## free-standing ZrO<sub>2</sub> slab (parent phase: polar orthorhombic Pca21, orientation: (001), cation layers: 6), polar direction c, 1×2 lateral cell, positive face capped with 2 OH⁻ and negative face with 2 H⁺, 2 Dy atoms on the Zr sublattice and 1 vacant O site per 53 Å² cell, dopants confined to the outermost cation layer of the positive-polarity face
LDA on r²SCAN+rVV10 geometries results
remark: not checked against measurements; includes a lasting rearrangement of the host; sensitive to the arrangement of H
change in vacuum-level discontinuity on dopant incorporation (surface with positive polarization charge minus surface with negative polarization charge): 0.19 eV

## atomic O overlayer on the Si-Ti co-terminated (0001) face of Ti<sub>5</sub>Si<sub>3</sub>, simulation cell of 1.44 nm² in the surface plane
rev-vdW-DF2 results
remark: the surface itself rearranges; may be far too high, as forms that rebuild the surface were set aside
work function at a coverage of 18.8 per nm²: 5.25 eV
average Bader charge per adsorbate at a coverage of 18.8 nm⁻²: -1.41 e

## otherwise clean, 2×1-reconstructed silicon(001), reaction CH3* + H* → CH4(g) (recombinative desorption) at facing atoms of two dimer rows (Si-CH3 and Ge-H), periodic cell with a 2.36 nm² cross section
HSE06-D3(BJ)//r²SCAN+rVV10 results
remark: not checked against measurements; a bare dimer is flat rather than buckled in some state
ΔE<sub>rxn</sub> (to separated products): 1.19 eV

## dissociation of CH<sub>3</sub>O* into HCHO* and H* on N-terminated ε-TaN(10-11)
rev-vdW-DF2 results
length of the breaking C-H bond in the transition state: 1.43 angstrom
rigid-slab imaginary frequency at the first-order saddle point, given as a positive number: 969 cm-1
net atomic Bader charges summed over the adsorbate in the transition state: -0.92 e
zero-point vibrational energy correction to the forward reaction barrier: -0.15 eV